First-principles data

r²SCAN+rVV10 predicts that Ba3Ag8 (space group Immm) has an average DOS within approximately ±0.4 eV of the Fermi level of 0.361 states/eV per atom.
MGGAC gives a substitutional lead impurity at the indium site (Pb_In) in orthorhombic Hf3 In1 N1 (space group Cmcm) (1 out of 6) an average DOS within approximately ±0.4 eV of the Fermi level of 0.450 states/eV per atom.